ScSbSeTe2 (C2/m), sheet, 2 layers / r²SCAN+D3(BJ) / energy of cleavage 0.32 J/m²
Ga<sub>3</sub>In<sub>3</sub>SSe<sub>5</sub> (Cm, no. 8), free-standing 2D crystal, 2 layers / SevenNet-l3i5+D3(BJ) (machine-learned potential) / energy of cleavage 0.28 J/m²
BiSbSe<sub>2</sub>Te (P2<sub>1</sub>/m, no. 11), free-standing 2D crystal, 1 layer / rVV10 / energy of cleavage 0.43 J/m²
CrS2 (R3m), sheet, 2 layers / rVV10 / energy of cleavage 0.48 J/m²
tungsten telluride (WTe<sub>2</sub>) (P-6m2, no. 187), free-standing 2D crystal, 2 layers / rVV10 / energy of cleavage 0.38 J/m²
ordered GaTe<sub>0.5</sub>Se<sub>0.5</sub> (P6<sub>3</sub>mc, no. 186), free-standing 2D crystal, 2 layers / PET-MAD-S 1.6+D3(BJ) (machine-learned potential) / energy of cleavage 0.31 J/m²
ordered In<sub>0.5</sub>Ga<sub>0.5</sub>Se (Pmm2, no. 25), free-standing 2D crystal, 1 layer / rVV10 / energy of cleavage 0.31 J/m²
palladium phosphide sulfide (PdPS) (Pbcn, no. 60), free-standing 2D crystal, 1 layer / r²SCAN+D3(BJ) / energy of cleavage 0.55 J/m²
SnVHfS<sub>6</sub> (Cm, no. 8), free-standing 2D crystal, 2 layers / r²SCAN+rVV10 / energy of cleavage 0.31 J/m²
CdI2 (P-3m1), sheet, 3 layers / r²SCAN+D3(BJ) / energy of cleavage 0.21 J/m²
TiZr<sub>2</sub>S<sub>3</sub>Se<sub>3</sub> (Cm, no. 8), free-standing 2D crystal, 2 layers / r²SCAN+D3(BJ) / energy of cleavage 0.37 J/m²
PbLu<sub>2</sub>Cl<sub>2</sub> (R-3m, no. 166), free-standing 2D crystal, 1 layer / r²SCAN+rVV10 / energy of cleavage 0.22 J/m²